First-principles data

At the r2SCAN level, Sc8As3PS4 (R-3m) shows a closest Sc–P contact distance of 2.62 Å, a closest Sc–S contact distance of 2.66 Å and a closest Sc–As contact distance of 2.67 Å.
At the r2SCAN level, Sc5Pd4Si6 (Immm) shows a free-carrier plasma frequency of 2.19 eV, a r.m.s. Fermi speed of 3.13 ×10⁵ m/s, a ρλ of 37.0 ×10⁻¹⁶ Ω m², a lowest plasma frequency ω_p of 1.56 eV, an ω_p,max of 2.89 eV and a ρλ product along the best axis of 23.9 ×10⁻¹⁶ Ω m².